DFT results

We ran r2SCAN+rVV10 on As3 Sb1 Te4 Y8 (space group R-3m) and found that its real part of the relative permittivity at 633 nm is 6.1 and its Im(ε) at 633 nm is 4.4.

When C12H24Cl4CuN6O8S2 (space group P-1) is calculated with HSE, the calculated E_gap is 3.19 eV.

We ran r2SCAN+U on ZnFeO(BO3) (space group Pmc21) and found that its K/μ is 2.51, its longitudinal sound velocity is 7.39 km s⁻¹, its transverse sound velocity is 3.77 km s⁻¹, its mean acoustic wave velocity is 4.22 km s⁻¹, its TD is 589 K and its minimal lattice thermal conductivity (k_min) is 1.8 W/mK.

When Au1 Ho1 Ni4 (space group F-43m) is calculated with r²SCAN (remark: metallic, and in good metals electrons carry most of the heat), the K/μ is 2.22, the longitudinal sound velocity is 4.67 km s⁻¹, the transverse sound velocity is 2.48 km s⁻¹, the mean acoustic wave velocity is 2.77 km s⁻¹, the TD is 345 K and the minimal lattice thermal conductivity (k_min) is 0.94 W/mK.

We ran r²SCAN on As4 Fe2 Hf2 Pd2 Zr1 (space group Pm) and found that its calculated band gap with SOC is 0.00 eV.

We ran r²SCAN on LaTi2Rh2 (space group I4/mmm) and found that its maximum ρλ over the transport axes is 22.3 ×10⁻¹⁶ Ω m².

We ran r²SCAN on K2NiF4-type Ca2SiO4 and found that its mean Bader effective charge QB of Ca is 1.57 e, its mean Bader effective charge QB of Si is 3.34 e and its mean Bader effective charge QB of O is -1.62 e.

We ran r²SCAN on Bi1 Pd1 Rh1 (space group P4/nmm) and found that its Rh-4d N(EF) per eV per Rh atom is 0.31, its Pd-4d N(EF) per eV per Pd atom is 0.21, its Bi-6s N(EF) per eV per Bi atom is 0.033 and its Bi-6p N(EF) per eV per Bi atom is 0.20.

We ran r²SCAN on Rb2Li2GeO4 (space group P-1) and found that its elastic stiffness constant C45 is -1.9 GPa, its elastic stiffness constant C46 is -0.5 GPa and its elastic stiffness constant C56 is -8.0 GPa.

When C14H10ClN3Pd (space group C2/c) is calculated with r2SCAN+rVV10, the energy above the convex hull is 236 meV/atom, the cohesive energy (E_coh) is 5.23 eV atom⁻¹ and the density is 2.00 g/cm^3.

When Ag3HfF8 (space group Pm-3m) is calculated with r²SCAN, the Curie point Tc is 68 K, the MFA critical temperature Tc is 85 K, the Curie-Weiss temperature θCW is 85 K and the magnon bandwidth is 203 meV.

When Pb3O5 (space group Cmce) is calculated with r²SCAN, the Pb 6s PDOS per atom integrated over occupied states is 1.3, the VBM-referenced center of mass of the occupied Pb 6s partial DOS is -6.45 eV, the Pb 6p PDOS per atom integrated over occupied states is 0.9, the VBM-referenced center of mass of the occupied Pb 6p partial DOS is -3.16 eV, the O 2p PDOS per atom integrated over occupied states is 4.9 and the VBM-referenced center of mass of the occupied O 2p partial DOS is -2.13 eV.

When C3 V4 (space group Cmmm) is calculated with r²SCAN, the elastic stiffness constant C11 is 429 GPa, the elastic stiffness constant C12 is 155 GPa, the elastic stiffness constant C13 is 153 GPa, the elastic stiffness constant C22 is 557 GPa, the elastic stiffness constant C23 is 107 GPa and the elastic stiffness constant C33 is 504 GPa.

When CoO2 (space group C2/m) is calculated with r2SCAN+U, the conduction-band effective mass is 9.50 m_0.

We ran HSE on Na4BrCl3 (space group Pm-3m) and found that its calculated smallest valence-to-conduction band separation at the same k-point is 6.19 eV and its calculated band gap with SOC is 6.10 eV.

We ran r2SCAN + spin-orbit coupling on Co3 Mg1 Sc4 (space group P4/mmm) and found that its spin contribution to the magnetization is 0.09 T.

We ran r2SCAN+rVV10 on Cl1 Cu1 Hg1 S1 (space group Pmma) and found that its avg. Bader vol. (Cu) is 14.5 Å^3, its avg. Bader vol. (Hg) is 24.0 Å^3, its avg. Bader vol. (S) is 23.0 Å^3 and its avg. Bader vol. (Cl) is 27.0 Å^3.

We ran r²SCAN on Hf2RuPt5 (space group Pbam) and found that its Fermi-level density of states is 0.56 per eV per atom.

We ran r²SCAN on Mo2 V1 W4 (space group P-1) and found that its CIELAB lightness is 80, its CIE a* is 2, its yellowness (b*) is 1 and its CIELAB chroma is 2.

When Rb2LiLa(BO3)2 (space group P21/c) is calculated with r²SCAN, the conduction-band effective mass is 0.61 m_0.

We ran HSE on C4H8N10O4 (space group P21/c) and found that its calculated smallest valence-to-conduction band separation at the same k-point is 5.14 eV and its calculated band gap with SOC is 5.14 eV.

When Cr1 Ti1 V14 (space group Cmmm) is calculated with r²SCAN, the Ti-3d N(EF) per eV per Ti atom is 0.96, the V-3d N(EF) per eV per V atom is 1.23 and the Cr-3d N(EF) per eV per Cr atom is 0.76.

When Mg1 Mn6 O12 Si1 (space group I41/acd) is calculated with r2SCAN+U, the net magnetic moment μ is 1.20 μ_B/atom.

When As4 Hf1 Ni2 Pd2 Ti1 Zr1 (space group Pm) is calculated with r²SCAN (remark: metallic, and in good metals electrons carry most of the heat), the K/μ is 2.31, the longitudinal sound velocity is 5.09 km s⁻¹, the transverse sound velocity is 2.67 km s⁻¹, the mean acoustic wave velocity is 2.99 km s⁻¹, the TD is 348 K and the minimal lattice thermal conductivity (k_min) is 0.89 W/mK.